Simulation summary

compound & symmetry & theory & minimum optical phonon frequency ω_min at the Γ point (imaginary modes negative) [1/cm] \\
\hline
PbCdO3 & R32, #155 & SevenNet-l3i5 (machine-learned potential) & 77.29 \\